First-principles data

| compound | symmetry | system | theory | result |
|---|---|---|---|---|
| CoY2Zn | P4/mmm, no. 123 | - | DFT-LDA | DOS within ~0.2 eV of EF 0.824 states/eV per atom; Fermi-surface average of vF 3.875 10⁵ m/s; largest on-site spin moment 0.000 Bohr magnetons |
| (001) AuPd8Zn2 surface | C2/m, no. 12 | film thickness 17.8 Å | r2SCAN+SOC | DOS within ~0.2 eV of EF 0.778 states/eV per atom |
| (101) CoPRh surface | P4/nmm, no. 129 | film thickness 9.0 Å | DFT (r2SCAN) | DOS within ~0.2 eV of EF 0.693 states/eV per atom; near-EF spin polarization -30.63 %; largest on-site spin moment 1.389 Bohr magnetons |
| Rh2NiZn3 | P-3m1 | (10-10) surface, 7.2 Å film | BEEF-vdW | DOS within ~0.2 eV of EF 0.865 states/eV per atom |
| (10-10) AsRhSc surface | P-62m, no. 189 | film thickness 22.7 Å | HSE03 | DOS within ~0.2 eV of EF 0.549 states/eV per atom |
| (001) NbPt8 surface | I4/mmm, no. 139 | film thickness 7.8 Å | r2SCAN+SOC | DOS within ~0.2 eV of EF 0.981 states/eV per atom |
| (100) Cr5W4 surface | I4/mmm, no. 139 | film thickness 8.9 Å | r2SCAN+rVV10 | DOS within ~0.2 eV of EF 0.839 states/eV per atom |
| (110) Pd3Ti2 surface | Cmcm, no. 63 | film thickness 8.9 Å | hybrid DFT (HSE06) | DOS within ~0.2 eV of EF 0.564 states/eV per atom |
| Ti2Te3 | C2/m | (100) surface, 6.0 Å film | DFT-LDA | DOS within ~0.2 eV of EF 0.910 states/eV per atom |
| (100) InRh2Zr2 surface | P4/mbm, no. 127 | film thickness 11.2 Å | r2SCAN+D3(BJ)-ATM+SOC | DOS within ~0.2 eV of EF 0.517 states/eV per atom |
| (11-20) BaInPtZn surface | R3m, no. 160 | film thickness 4.5 Å | hybrid DFT (HSE06) | DOS within ~0.2 eV of EF 0.633 states/eV per atom |
| (10-11) Mo4Ti surface | R-3m, no. 166 | film thickness 11.0 Å | r2SCAN+rVV10 | DOS within ~0.2 eV of EF 0.765 states/eV per atom |
| (100) AsCaNNi surface | P4/nmm, no. 129 | film thickness 3.7 Å | rVV10 | DOS within ~0.2 eV of EF 0.184 states/eV per atom |
| GePt2Y | P63/mmc, no. 194 | - | hybrid DFT (HSE06) | DOS within ~0.2 eV of EF 0.346 states/eV per atom |
| (11-20) SSc2Si surface | R-3m, no. 166 | film thickness 9.2 Å | r2SCAN+rVV10 | DOS within ~0.2 eV of EF 0.580 states/eV per atom |
| BiInSn3 | P21/m, no. 11 | - | mBEEF | DOS within ~0.2 eV of EF 0.503 states/eV per atom |
| (10-11) Al2La4Zn surface | R-3m, no. 166 | film thickness 13.4 Å | rev-vdW-DF2 | DOS within ~0.2 eV of EF 1.080 states/eV per atom |
| TiAu2Al | - | (110) film, about 9 Å thick, with In for the outermost Al | DFT (PBEsol) | DOS within ~0.2 eV of EF 0.764 states/eV per atom; near-EF spin polarization 1.76 %; largest on-site spin moment 0.457 Bohr magnetons |
| Al2NiTi | P3m1, no. 156 | - | BEEF-vdW | DOS within ~0.2 eV of EF 0.527 states/eV per atom; Fermi-surface average of vF 2.060 10⁵ m/s |
| Cl6Cu2Mo | R-3, no. 148 | freestanding sheet, 1 layer thick | MS-B86bl | DOS within ~0.2 eV of EF 0.540 states/eV per atom; near-EF spin polarization 99.82 %; largest on-site spin moment 2.032 Bohr magnetons |
| Sc3PdGa2 | P4/mmm | (101) surface, 12.6 Å film | HISS | DOS within ~0.2 eV of EF 0.418 states/eV per atom |
| NbPt3 | Pmmn | - | DFT (PBEsol) | DOS within ~0.2 eV of EF 0.599 states/eV per atom |
| (110) Sc2ZnZr surface | P4/mmm, no. 123 | film thickness 6.8 Å | HISS | DOS within ~0.2 eV of EF 1.117 states/eV per atom |
| TiAg2Cu3Al4 | Cm | (010) surface, 8.3 Å film | r2SCAN+D3(BJ)-ATM | DOS within ~0.2 eV of EF 0.437 states/eV per atom |
| (100) CuNiPtTa surface | I-4m2, no. 119 | film thickness 5.7 Å | DFT (PBEsol) | DOS within ~0.2 eV of EF 0.958 states/eV per atom |
| Mn2Au3Al | P4mm | (110) surface, 7.1 Å film | DFT (r2SCAN) | DOS within ~0.2 eV of EF 0.343 states/eV per atom; largest on-site spin moment 4.360 Bohr magnetons |
| Mg2B | P-3m1 | (11-20) surface, 6.3 Å film | rVV10 | DOS within ~0.2 eV of EF 0.389 states/eV per atom |
| Rh2Ni | P-3m1 | (10-10) surface, 9.1 Å film | DFT (r2SCAN) | DOS within ~0.2 eV of EF 1.286 states/eV per atom; near-EF spin polarization -16.59 %; largest on-site spin moment 0.950 Bohr magnetons |
| (001) Fe2Mn surface | Fmmm, no. 69 | film thickness 17.9 Å | DFT-LDA | DOS within ~0.2 eV of EF 1.271 states/eV per atom; near-EF spin polarization 34.17 %; largest on-site spin moment 2.202 Bohr magnetons |
| Pd3Pt | P-6m2, no. 187 | - | DFT (PBEsol) | DOS within ~0.2 eV of EF 2.013 states/eV per atom; Fermi-surface average of vF 2.606 10⁵ m/s |
| hafnium diantimonide (HfSb2) | I4/mcm, no. 140 | (101) slab, film thickness 4.5 Å | DFT (r2SCAN) | DOS within ~0.2 eV of EF 0.682 states/eV per atom |
| BaInSnZn2 | - | (100)-cut slab, thickness ≈ 9 Å, indices referred to the ordered cell, Ga substituted for the outermost In | hybrid DFT (HSE06) | DOS within ~0.2 eV of EF 0.293 states/eV per atom |